Simulation summary

trigonal Cd2 Nb1 Ni2 Ti1 in P-3m1; PET-OMat-S (machine-learned potential) (remark: without LO-TO splitting); ω_max(Γ) 268 cm-1
Sr4Hf3O10 in I4/mmm, at 5 GPa; DFT (r2SCAN); a-axis length 4.060 Å; cell parameter along the c axis 28.79 Å; ρ_calc 7.319 g cm⁻³; average nearest-neighbour interatomic distance 2.171 Å; smallest first-neighbour distance of hafnium 2.030 Å; longest Hf–neighbour distance in the first coordination sphere 2.059 Å
bromoform (CHBr₃) in P6₃; HSE06+D3; a-axis length 6.460 Å; cell parameter along the c axis 7.355 Å; ρ_calc 3.157 g cm⁻³; average nearest-neighbour interatomic distance 1.586 Å; smallest first-neighbour distance of carbon 1.084 Å; longest C–neighbour distance in the first coordination sphere 1.084 Å
trigonal As2 Mg2 Sc1 in P-3m1, ε_biax = -3% in the (10-10) plane; rVV10; DOS near EF (about ±0.2 eV) 0.476 states/eV per atom; strain energy per atom 12.50 meV/atom; half-trace of the in-plane stress tensor (compression negative) -3.078 GPa
orthorhombic Mo5 V1 in Cmmm; DFT (r2SCAN); Debye temperature derived from elastic moduli 469.8 K
wurtzite ZnTe; DFT-PBEsol; a-axis length 4.280 Å; cell parameter along the c axis 7.046 Å; ρ_calc 5.732 g cm⁻³; average nearest-neighbour interatomic distance 2.627 Å; vs experiment: a = 4.31, c = 7.09 Å (hexagonal high-temperature form, high-temperature form, above 430 C); ZnTe (cubic, F-43m): density = 5.72 g/cm³ (298 K)
CH3F2NOS in P-1; r2SCAN+D3(BJ) (remark: without LO-TO splitting); ω_max(Γ) 3153 cm-1
monoclinic Sc1 W5 in C2/m; DFT (r2SCAN); bulk modulus B0 239 GPa
trigonal Ge2 Pt2 Ru5 Si2 in P3m1, 10 GPa; DFT (r2SCAN); DOS near EF (about ±0.4 eV) 0.688 states/eV per atom
monoclinic Ag1 C1 N1 O1 in Cm; SevenNet-l3i5 (machine-learned potential) (remark: doubtful: it includes the strain energy of another functional's geometry); formation energy from the elements -0.2 eV atom⁻¹
Ga4SbBi3 in P-43m; DFT (r2SCAN); volume per atom 31 Å³ per atom
monoclinic Ga1 Sb2 Se1 in C2/m, starting from the C2/m structure; DFT (r2SCAN); formation energy from the elements -0.3 eV atom⁻¹